the reaction CH3CH2C* → CH3CHC* + H* on Si-terminated Mo3Si(110); RPBE//rev-vdW-DF2; activation barrier from the adsorbed reactant 0.65 eV
α-aluminium oxide, complex formed by a substitutional chlorine impurity at the oxygen site and a hydrogen interstitial, charge +1, spin 1/2, about C1 symmetry, nucleus: O with 4 Al at 1.86 to 1.98 Å and 1 H at 2.03 Å, 2.03 Å from the atom with the most spin; HSE06 (remark: this charge is never the stable one); net p spin on the atom (in its PAW sphere) 0.041 electrons